At the r²SCAN+rVV10 level, the reaction O-H* + SiH2(NHtBu)2 → O-SiH(NHtBu)2* + H2 (first ligand exchange) on α-cristobalite SiO2(101) with 4.9 single silanols per nm² (1.63 nm² cell) shows a product bond length r(Si–O) for the newly formed bond of 1.63 angstrom.